Computed values

r²SCAN gives a neutral gallium-on-indium antisite (site 3 of 3) in In3Ga2Al3As8 (Cm) (48-atom cell, from the pure elements) a formation energy of -0.27 eV.
LDA predicts that a neutral Ni vacancy (site 2 of 3) in Mg2LaNi9 (R-3m) (36-atom cell, from the pure elements) (remark: doubtful: it includes the strain energy of another functional's geometry) has a formation energy of 0.77 eV.